[DFT-r2SCAN] tetragonal ordered ZrGe0.5Si0.5Se [P-4m2]: volume-normalized absorption cross section of a small nanosphere in water (400–700 nm) = 10 μm²/μm³, volume-normalized absorption cross section of a small nanosphere in water (700–1350 nm) = 6.1 μm²/μm³
[DFT-r2SCAN] Ti4PtIn [C2/m]: volume-normalized absorption cross section of a small nanosphere in water (400–700 nm) = 15 μm²/μm³, volume-normalized absorption cross section of a small nanosphere in water (700–1350 nm) = 4.4 μm²/μm³
[DFT-r2SCAN] tetragonal Ru4CrTa5 [P4/mmm]: volume-normalized absorption cross section of a small nanosphere in water (400–700 nm) = 8.5 μm²/μm³, volume-normalized absorption cross section of a small nanosphere in water (700–1350 nm) = 4.0 μm²/μm³
[DFT-r2SCAN] rhombohedral palladium monotelluride (PdTe) [R3m]: volume-normalized absorption cross section of a small nanosphere in water (400–700 nm) = 23 μm²/μm³, volume-normalized absorption cross section of a small nanosphere in water (700–1350 nm) = 4.6 μm²/μm³
[DFT-r2SCAN] orthorhombic RhRuHf2 [Pmma]: volume-normalized absorption cross section of a small nanosphere in water (400–700 nm) = 14 μm²/μm³, volume-normalized absorption cross section of a small nanosphere in water (700–1350 nm) = 7.6 μm²/μm³
[DFT-r2SCAN] tetragonal Al8V [I4/mmm]: volume-normalized absorption cross section of a small nanosphere in water (400–700 nm) = 6.8 μm²/μm³, volume-normalized absorption cross section of a small nanosphere in water (700–1350 nm) = 2.1 μm²/μm³
[DFT-r2SCAN] tetragonal PtRh4Ru4 [I4/mmm]: volume-normalized absorption cross section of a small nanosphere in water (400–700 nm) = 5.9 μm²/μm³, volume-normalized absorption cross section of a small nanosphere in water (700–1350 nm) = 1.4 μm²/μm³
[DFT-r2SCAN] Ni3RuGe2 [Pmc21]: volume-normalized absorption cross section of a small nanosphere in water (400–700 nm) = 15 μm²/μm³, volume-normalized absorption cross section of a small nanosphere in water (700–1350 nm) = 4.6 μm²/μm³